With r2SCAN meta-GGA, we obtain for Cr2PbSrO8 in I-4m2 a theoretical band gap of 2.67 eV.

With rVV10, we obtain for ordered NbPtS3.5Te0.5 in Pm (remark: without LO-TO splitting) a highest zone-center phonon of 375 cm⁻¹.

With r2SCAN+rVV10, we obtain for ordered HfTa0.5Nb0.5S4 in P3m1 a formation energy of -1.54 eV per atom.

Calculations on Nb3Fe2Au in P4/mmm with HSE06 hybrid DFT (remark: doubtful) yield a formation energy of 0.09 eV per atom.

Calculations on NbInP2O8 in C2/m with HSE06 hybrid DFT yield a formation energy of -2.35 eV per atom.

Calculations on V3N in P-6m2 (keeping the Mn3N lattice) with PBEsol+SOC yield a density of states within about 0.2 eV of the Fermi level of 1.125 states/eV per atom.

With MACE-MPA-0 (machine-learned potential), we obtain for VWTi2C4 in R-3m a bulk modulus of 316 GPa.

Calculations on Te2Se in R3m ((0001)-plane biaxial strain: +2.4%) with HSE06+D3 yield a lattice constant a of 4.133 Å, a lattice constant c of 19.20 Å, a density of 5.863 g/cm³, a mean distance to the nearest neighbour of 2.886 Å, a shortest distance from Te to its first shell of neighbours of 2.833 Å and a longest distance from Te to its first shell of neighbours of 2.994 Å.